Task: estimate the HSE result for Co2Pd (P-62m).
Answer: calculated energy band gap 0.00 eV

Q: What does r2SCAN+SOC give for the (100) face of tetragonal BaInPdSn2 (I4mm, tetragonal) (t_film = 9.7 Å)?
A: The electronic density of states near the Fermi level (within about 0.2 eV) is 0.531 states/eV per atom.

Task: estimate the r²SCAN result for orthorhombic Au2MgPd3 (Cmmm, orthorhombic).
Answer: electronic density of states near the Fermi level (within about 0.4 eV) 0.411 states/eV per atom

Q: What does HSE06+D3 give for a 2D form of rhombohedral GeSbTe3 (R-3, rhombohedral) (layer number N = 1)?
A: The calculated energy band gap is 1.21 eV.

Q: What does r²SCAN give for the (001) surface of Ta2WGe3Si3 (C2) (13.2 Å film)?
A: The mean nearest-neighbour distance is 2.534 Å, the film thickness (nucleus to nucleus) is 11.53 Å and the min. internuclear distance is 2.485 Å.

Task: estimate the r²SCAN result for tetragonal Mn2Pt9Sn (P4/mmm, tetragonal).
Answer: lattice parameter along the a axis 3.952 Å and unit-cell edge length c 11.84 Å

Task: estimate the r²SCAN result for the neutral V_Mo defect in monoclinic MoN4Ta2W (P2/m, monoclinic) (supercell size: 32 atoms, reference: pure elements).
Answer: defect formation enthalpy ΔHf 0.35 eV

Q: What does HSE give for orthorhombic Mg7PTe8 (Fmm2, orthorhombic) (close dopant pair)?
A: The calculated widest gap in the density of states around EF is 1.243 eV, the calculated energy of the lowest unoccupied state relative to the highest occupied state is 1.243 eV and the pairwise interaction energy ΔE_int (positive = repulsive) is -0.954 eV.

Task: estimate the GGA-PBEsol result for orthorhombic BaGe2O7Zn2 (Cmcm, orthorhombic).
Answer: atomic volume 15.1 Å³/atom

Q: What does HSE give for the Sb_P defect (site 3 of 3) in monoclinic Al7As4P3 (Cm, monoclinic) (Sb doping level: 11.1%)?
A: The calculated widest gap in the density of states around EF is 2.060 eV and the calculated energy of the lowest unoccupied state relative to the highest occupied state is 2.060 eV.

Task: estimate the r2SCAN+rVV10 result for the Sb_Ta defect in trigonal Ba3LaO9Ta2 (P-3m1, trigonal) (1 of 6 replaced).
Answer: substitution energy 3.08 eV

Task: estimate the GGA-PBEsol result for cubic Ga2Pu (Fd-3m, cubic).
Answer: net magnetic moment μ 1.82 μB per atom